First-principles data

| compound | symmetry | functional | free-carrier plasma energy without interband screening [eV] | minimum principal-axis bare plasma energy ħω_p,min [eV] | lowest plasmon excitation energy [eV] | solar energy absorption of an opaque layer [%] | VLT (10 nm film) [%] | hyperbolic bandwidth [eV] |
|---|---|---|---|---|---|---|---|---|
| P1 Rh1 Ru1 | Pnma, no. 62 | r2SCAN | 2.06 | 1.91 | 23.40 | 44 | 24 | 0.00 |